Simulation summary

Q: What does RPBE give for Cu self-diffusion along the coincidence interface of Cu(111) with Ti-terminated TiN(111) (4:3 coincidence cell, rotation angle 30°, TiN strained by -2.4% and -2.4%) (remark: the same calculation in r2SCAN missed its lab check; an idealized interface)?
A: The formation energy of the Cu vacancy is 0.97 eV and the formation energy of the Cu self-interstitial is 1.35 eV.